| formula | symmetry | system | functional | remark | result |
|---|---|---|---|---|---|
| wurtzite BeO | P63mc | B on Be's site next to B on Be's site, charge -2, C1 symmetry, local vibrational mode: the highest of 2, shared by the defect's B and B | RPBE at r2SCAN's lattice | its lab check passed, but had no case like this | harmonic frequency ω 1395 1/cm |
| reaction Co(iPr-amd)2* + H* → Co(iPr-amd)* + HiPr-amd* on Si-terminated CoSi2(111) | - | HiPr-amd: N,N'-diisopropylacetamidine, iPr-amd: N,N'-diisopropylacetamidinate | RPBE//rev-vdW-DF2 | the saddle is only one stage's, and another may be higher; DFT didn't follow the whole path | activation energy relative to the separately adsorbed reactants 1.70 eV |
| GaP | - | Hg at the Ga position (Hg_Ga), charge -1, atom: P with 3 Ga at 2.32 Å and 1 Hg at 2.49 Å, 2.5 Å from the defect | r²SCAN | - | P Bader charge q (ground state) -0.70 e; change in P Bader charge relative to the perfect crystal 0.10 e |
| gaseous SiH2(NHtBu) | - | name: (tert-butylamido)dihydridosilicon | G0W0@ωB97X-D3(BJ)//ωB97X-D3(BJ) | not checked against measurements | EB of occupied level 19 (numbered from the HOMO, degenerate levels grouped) 24.5 eV; EB of occupied level 20 (numbered from the HOMO, degenerate levels grouped) 27.7 eV |
| additional zirconium atom in the amorphous Ta39Al14N47 matrix | - | relaxed from the largest voids, mean over sites | PBEsol on r2SCAN geometries | not checked against measurements; a learned potential made the glass | E_sol (ref. bulk Zr) -0.80 eV |
| amorphous InGaZnO_x (In/Ga/Zn molar ratio 1/3/6) | - | O atom (bonded to 2 Ga and 1 Zn at 1.84 to 1.95 Å) (the higher in coupling of 2 such), defect-free, quenched sample 8 | HSE06 on r2SCAN geometries | such values missed their lab check; a learned potential made the glass | electric quadrupole coupling constant C_Q of the O-17 nucleus 4.90 MHz |
| a-InZnO (In:Zn = 1:2) | - | O atom (bonded to 3 In and 1 Zn; 3.78 Å from the defect) at an O vacancy (charge +2; the missing O was bonded to 2 In and 2 Zn; nearest metals Zn at 2.2 Å, In at 2.5 Å, In at 2.6 Å, Zn at 2.7 Å and Zn at 3.1 Å) | r²SCAN | such values missed their lab check; a learned potential made the glass | electric quadrupole coupling constant C_Q of the O-17 nucleus -1.56 MHz; quadrupolar asymmetry 0.61 |
| the gas-phase protolysis Sn(CH3O)3Cl + CH3OH → Sn(CH3O)4 + HCl | - | - | ωB97X-D3(BJ) | - | r(Sn–Cl) of the reacting bond in the first reactant 2.31 Å; Mayer bond order of the reacting Sn-Cl bond in the first reactant 0.97; Hirshfeld partial charge on the Sn atom of the first reactant 0.75 e; r(H-O) for the reacting bond of reactant 2 0.96 Å; MBO(H–O) for the reacting bond in the second reactant 0.98 |
| a single Cr adatom at an A step (with a square microfacet) of Ru(0001) | - | - | transition-state theory on PBEsol | the same calculation in r2SCAN+rVV10 missed its lab check on barriers; functionals disagree on its spin; the prefactor is assumed, and may be tenfold off | step-down rate per path via exchange with a step-edge atom at 25 °C 260000 s⁻¹; step-down rate per path via exchange with a step-edge atom at 100 °C 8.7e+06 s⁻¹; step-down rate per path via exchange with a step-edge atom at 250 °C 4.8e+08 s⁻¹; step-down rate per path via exchange with a step-edge atom at 400 °C 4.4e+09 s⁻¹ |
| polar orthorhombic (Pca21) ZrO2 with Ca on 3.12% of the cation sites and W on 3.12% of the cation sites | - | stress-free, one quasi-random Zr30CaWO64 cell, single domain, axis 1 the long one and 3 along the polarization as counted from fluorite | HSE | not checked against measurements | piezoelectric strain coefficient d33 -2.0 pm/V; piezoelectric strain coefficient d31 -8.1 pm/V; piezoelectric strain coefficient d32 -2.4 pm/V; piezoelectric strain coefficient d15 -5.7 pm/V; piezoelectric strain coefficient d24 7.2 pm/V; film piezoelectric modulus d33,f under substrate clamping, along c -4.42 pm/V |
| tetragonal TiTaN2 | I41/amd | Si at the Ta position (Si_Ta), an ordered alloy | RPBE on r2SCAN geometries | not checked against measurements | solution energy of Si relative to bulk Si and bulk Ta 2.04 eV |
| m-HfO2 | - | Ta at the Hf position next to interstitial H (Ta_Hf–H_i), charge +1, spin 1/2, about C1 symmetry, nucleus: Hf with 7 O at 2.04 to 2.24 Å, 3.53 Å from the atom with the most spin | r2SCAN on HSE06 geometries | hardly checked against measurements for such a metal; this charge is never the stable one; the isotropic part lacks core polarization | Hf-177 isotropic HFCC 12.9 MHz; ¹⁷⁷Hf anisotropic hyperfine parameter b (A∥ = a + 2b) -0.46 MHz |
| Si dangling bond (backed by two Si and one O) with added Br near the interface of SiO2 on Si0.75Ge0.25(001) strained to Si | - | 0.8 Å into the Si0.75Ge0.25 from interface 2 | HSE | one site in one model; shallow levels aren't counted; a lower structure may be missing | defect charge q stable over the whole Si0.75Ge0.25 bandgap 0.00 e |
| α-quartz SiO2 | P3221 | Al on Si's site next to C on Si's site, in its lowest form at each charge | r²SCAN | the supercell may bias an open shell's anisotropy; not checked against measurements | lowest principal elastic dipole moment at charge 0 (positive sign: defect expands the lattice) -5.0 eV; P2 (q = 0), elastic dipole tensor eigenvalue with P1 ≤ P2 ≤ P3 (positive for expansion) -1.6 eV; elastic dipole tensor, max. principal value (q = 0, > 0 for expansion) 7.3 eV |
| adsorbed Hf(NH)Br4 on Hf/N-terminated HfN(100) | - | - | rev-vdW-DF2 | - | Bader net charge Q_ads -1.44 e; adsorption-induced work function change at a coverage of one adsorbate per 1.03 nm² 1.93 eV; wavenumber of the stiffest harmonic adsorbate mode 3431 1/cm |
| amorphous Si3N4 with NH2 and NH surface densities of 4.3 and 4.3 nm⁻² | - | etch step (*N)SiF3 + HF(g) → *NH + SiF4(g) (HF breaking the last Si-N back bond; once the site has reacted with 2 HF), at the Si that starts bonded to F at 1.57, F at 1.58, F at 1.59 and N at 1.68 Å, whose 1.68 Å bond breaks, 1.16 nm² cell | r2SCAN+rVV10 | this method missed its lab check on barriers; a higher saddle may lie on the way; its edge-sharing tetrahedra may be unusually reactive; one patch of a glass that a learned potential made; one site of one small amorphous model; the reference surface relaxed to a lower form; the surface is metastable, as it has a lower form | E_act (adsorbed reactants → TS) 1.66 eV; transition-state energy relative to the separated reactants 0.82 eV; reverse activation barrier with respect to the adsorbed final state 2.00 eV |
| cleavage of Ta(CH3)3Cl2* into Ta(CH2)(CH3)2Cl2* + H* on an Al3Ta(110) slab terminated by Al and pre-covered by 7.2 CH3 per nm² | - | 1.4 nm² cell | rev-vdW-DF2 | the layer has a lower arrangement that the search missed; a lower path may have been missed | transition-state C–H bond length for the bond being broken 1.65 Å; magnitude of the imaginary frequency at the transition state in the rigid-slab approximation 1330 1/cm; net Bader charge of the adsorbate at the transition state -0.78 e; E_ZPE(TS) − E_ZPE(IS) -0.19 eV |
| SiH3N(C(CH3)(NCH(CH3)2))(CH(CH3)2)* → SiH2N(C(CH3)(NCH(CH3)2))(CH(CH3)2)* + H* on the Ni-terminated δ-Ni2Si(100) surface (axes b < a < c) | - | - | r2SCAN+rVV10//rev-vdW-DF2 | the same calculation in rev-vdW-DF2 missed its lab check; a lower, chelated state may have been missed; it probably has a faster way to split | Ea from the adsorbed reactant 0.00 eV |
| fivefold-coordinated site on ScF3(100) | - | reaction Sc* + 3 F* + 3 Ga(NMe2)3(g) → Sc vacancy + Sc(NMe2)3(g) + 3 GaF(NMe2)2(g) at a top Sc atom (originally bonded to 5 F), 1.62 nm² cell | ωB97M-V//r2SCAN+rVV10 | r2SCAN+rVV10 missed its lab check on which materials etch; includes a rearrangement of the surface; the vacancy's form may be peculiar to r2SCAN+rVV10 | overall energy of reaction per atom etched 7.49 eV |
| non-crystalline Al2O3 carrying 7.2 OH per nm² of surface | - | C atom (bonded to O and 2 C; one of 2 alike) of intact adsorbed acetylacetone (enol), coverage 0.90 per nm² | PBEsol ΔSCF on r2SCAN+rVV10 geometries | not checked against measurements; one small patch, and a learned potential made the glass; the surface is metastable, as it has a lower form; less sure, as electrons probably drifted into a level that the hole pulls down | C 1s XPS chemical shift vs. C bonded to O and 2 C in gaseous acetylacetone, C–O 1.25 Å, C–C 1.43–1.50 Å 0.07 eV |
| the aqueous cleavage of the Ge-O bond of Ge(GeH3)3-OGeH3 (a cluster model of germanium's native oxide) by acid hydrolysis with H3O⁺ | - | 3 further explicit waters, etchant at 1 mol/L, associative path | LC-ωPBE-D3(BJ)/SMD//B3LYP-D4 | this method missed its lab check; the change with temperature is unreliable; rough, as its top isn't a saddle | log10 of the Eyring rate constant per bond (s⁻¹) at 80 °C and 1 M etchant 6.5; log10 of the Eyring rate constant per bond (s⁻¹) at 160 °C and 1 M etchant 6.0 |
| (3 OH + H2O)/GaN(0001) with one adsorbate atop every surface Ga | - | band of the torsion of OH bonded to Ga (mixed with the Ga-O stretch of OH2 bonded to Ga; the 3rd highest in wavenumber of 4 such; one mode per cell), 1.0 nm² cell | r2SCAN+rVV10 | the slab has an unscreened polarization field | harmonic frequency ω 455 1/cm; harmonic wavenumber with deuterium substituted for hydrogen 347 1/cm |
| surface step Ir(acac)3* → Ir(CH3C(O)CC(CH3)O)(acac)2* + H* on a slab of Ir(111) carrying 3.7 preadsorbed CH3 per nm² | - | 1.61 nm² cell, acac: acetylacetonate | harmonic transition-state theory on optB88-vdW//rev-vdW-DF2 | the same calculation in rev-vdW-DF2 missed its lab check on clean surfaces' barriers; may be too fast, as any rise to the separated fragments isn't counted | log10 of the rate constant of the forward reaction in s⁻¹ at 200 °C 9.3; log10 of the rate constant of the forward reaction in s⁻¹ at 300 °C 10.0; log10 of the rate constant of the forward reaction in s⁻¹ at 400 °C 10.6 |
| Zr2Al2O7 glass | - | one triplet O2 molecule, at one cell's bottleneck, in a ring of 4 Al, 3 Zr and 7 O atoms, centred 1.49 Å from the nearest atom of the undisturbed glass, closest contact O to Al 2.04 Å | rev-vdW-DF2 on r2SCAN+rVV10 geometries | not checked against measurements; a learned potential made the glass; bonds of the glass change; the search can miss sites where the gas takes an electron or reacts; for the intact gas, which may also react with the glass; the gas is partly an ion, which semilocal DFT favours; a lower path may be missing | gas permeation barrier, taken as the maximum insertion energy along the easiest path through the glass with respect to the free gas 4.33 eV; overall diffusion barrier along the optimal minimum-energy path (MEP) through the glass, referenced to the lowest-energy site 3.65 eV |
| clean Mo(110) | - | band of the symmetric Ru-C stretch of CH bonded to two C and Ru (mixed with the symmetric Mo-Ru stretch of Ru bonded to five C and four Mo; one mode per cell) at the reacting site after the step RuCp2 → Ru(C5H5)* + C5H5*, 1.1 nm² cell | GGA-PBEsol | such values missed their lab check in r2SCAN+rVV10; the product may have lower forms | harmonic frequency ω 311 1/cm |
| 2×1-reconstructed Si(001) with rebonded SB steps, otherwise H-terminated | - | reaction SiH2Br2(g) → SiH2Br* + Br* (dissociative adsorption) at two neighbouring rebonded atoms at a step's foot (bare Si and bare Si), 4.73 nm² cell | RPBE//r2SCAN+rVV10 | not checked against measurements | E_ads of the unreacted molecule (negative = bound) 0.08 eV; reaction energy relative to the separated reactants -2.00 eV |
| beta-Ga2O3 | - | N at the O position next to Sn at the Ga position (N_O–Sn_Ga), charge +1, spin 1/2, on the Ga site with 6 O at a mean 2.00 Å and the O site with 3 Ga at a mean 1.87 Å, about Cs symmetry, nucleus: Sn with 5 O at 2.03 to 2.11 Å and 1 N at 2.05 Å, part of the defect, 2.05 Å from the atom with the most spin | r2SCAN on HSE06 geometries | the isotropic part lacks core polarization | Fermi contact term of the ¹¹⁹Sn hyperfine interaction 368 MHz; A_dip(¹¹⁹Sn) (A∥ = A_iso + 2A_dip) 10.9 MHz |
| a-GaZnO (Ga:Zn = 1:5) | - | O atom (bonded to 2 Ga and 1 Zn; 3.00 Å from the defect) at an O vacancy (charge 0; the missing O was bonded to 1 Ga and 3 Zn; nearest metals Zn at 1.6 Å, Ga at 1.6 Å, Zn at 2.4 Å, Zn at 2.4 Å and Ga at 3.2 Å) | LAK on r2SCAN geometries | such values missed their lab check; a learned potential made the glass | electric quadrupole coupling constant C_Q of the O-17 nucleus 5.26 MHz |
| 4H-SiC | - | F at the C position next to Mg at the Si position (F_C–Mg_Si), 4H polytype, charge 0, spin 1/2, on the hexagonal site of C and the quasi-cubic site of Si, about C1 symmetry, nucleus: Si with 3 C at 1.85 to 1.86 Å, with the most spin | DD-PBE0 on HSE06 geometries | this charge is never the stable one; the isotropic part lacks core polarization | ²⁹Si Fermi contact term -291 MHz; axial spin-dipolar term b of the ²⁹Si A-tensor (A∥ = a_iso + 2b) -58.8 MHz |
| bare Ta(110) | - | surface Ta atom (bonded to 10 Ta, and to Ti of the adsorbate; level with the adsorbate-free surface's top heavy atom) beside the adsorbed product of the step Ti(NMe2)4 → Ti(NMe2)3* + NMe2*, coverage 0.81 per nm² | PBEsol ΔSCF on r2SCAN+rVV10 geometries | its lab check passed, but had no case like this; the product may have lower forms | Ta 4f7/2 binding energy (referenced to the Fermi level, calibrated to one measured line) 21.75 eV; XPS chemical shift of Ta 4f7/2 from the substrate component 0.18 eV |
| reaction dmap* → CH3N(CH2)CH2CH(CH3)O* + H* on Al/Cu-terminated θ-CuAl2(101) | - | dmap: 1-dimethylamino-2-propoxide | harmonic transition-state theory on r2SCAN+rVV10//rev-vdW-DF2 | the same calculation in rev-vdW-DF2 missed its lab check on barriers; the surface itself rearranges | log10 kb (s⁻¹ per site, unit coverages) at 300 °C 3.8 |
| (101) surface of ZnF2 | - | reaction Zn* + F* + HCl(g) → ZnCl* + HF(g) at a top Zn atom (originally bonded to 5 F), 1.32 nm² cell | r2SCAN+rVV10 | not checked against measurements | reaction energy of ligand uptake -0.40 eV |